First-principles data

monoclinic KH2N in Cm; r2SCAN; highest zone-centre vibration of the computed cell: 3449 cm⁻¹